Calculated properties

[PBE] LuYO3 in P3m1, No. 156: density = 7.833 g cm⁻³, mean nearest-neighbour distance = 2.246 angstrom, a-axis lattice constant = 3.618 angstrom, unit cell dimension c = 5.833 angstrom, average nearest-neighbor distance around Lu (CN = 7) = 2.342 angstrom
[PBE] RbLaHfZrO6 in Amm2, No. 38, (2+2) SL: density = 6.771 g cm⁻³, mean nearest-neighbour distance = 2.200 angstrom, a-axis lattice constant = 16.70 angstrom, unit-cell edge length b = 5.864 angstrom, unit cell dimension c = 5.911 angstrom, average nearest-neighbor distance around Zr (CN = 6) = 2.105 angstrom
[PBEsol] CdMgSSe in P3m1: density = 4.050 g cm⁻³, mean nearest-neighbour distance = 2.497 angstrom, a-axis lattice constant = 4.173 angstrom, unit cell dimension c = 6.737 angstrom, average nearest-neighbor distance around Mg (CN = 4) = 2.526 angstrom
[PBE] Ti2SiPb in Pmmm, No. 47 (remark: doubtful: the cell's symmetry or starting geometry may have kept it from a lower structure): density = 7.515 g cm⁻³, mean nearest-neighbour distance = 2.777 angstrom, a-axis lattice constant = 3.871 angstrom, unit-cell edge length b = 3.982 angstrom, unit cell dimension c = 4.745 angstrom, average nearest-neighbor distance around Pb (CN = 12) = 2.979 angstrom
[PBEsol] Cd2Zn2TeSe2S in R3m, No. 160, (2+2) SL: density = 5.399 g cm⁻³, mean nearest-neighbour distance = 2.489 angstrom, a-axis lattice constant = 4.184 angstrom, unit cell dimension c = 81.95 angstrom, average nearest-neighbor distance around Te (CN = 4) = 2.640 angstrom, average nearest-neighbor distance around S (CN = 4) = 2.493 angstrom
[r2SCAN+D3(BJ)] TaMoS4 in Cm, No. 8: density = 6.057 g cm⁻³, mean nearest-neighbour distance = 2.422 angstrom, a-axis lattice constant = 12.22 angstrom, unit-cell edge length b = 3.256 angstrom, unit cell dimension c = 5.652 angstrom, β (conventional cell) = 98.99 deg
[LDA] InGaAl2P4 in Pm, 1 + 1 superlattice: density = 3.566 g cm⁻³, mean nearest-neighbour distance = 2.365 angstrom, a-axis lattice constant = 6.418 angstrom, unit-cell edge length b = 3.896 angstrom, unit cell dimension c = 6.749 angstrom, β (conventional cell) = 90.10 deg
[r2SCAN] TaNbW2Ge2Si6 in Pm, No. 6, (1+1) SL: density = 9.200 g cm⁻³, mean nearest-neighbour distance = 2.639 angstrom, a-axis lattice constant = 6.556 angstrom, unit-cell edge length b = 3.266 angstrom, unit cell dimension c = 8.684 angstrom, β (conventional cell) = 112.0 deg